Computed values

HISS gives a near-interface O vacancy with 2 incorporated H atoms in an amorphous Al2O3/bixbyite In2O3(001) stack (within non-crystalline Al2O3, 0.1 Å from interface no. 1) (remark: one site in one model; shallow levels aren't counted; the passivant doesn't stay bonded at the defect; the defect moves or rebonds away from this site; includes a wider rearrangement of the stack) an equilibrium charge state at any Fermi energy within the band gap of bixbyite-phase In2O3 of 4 e.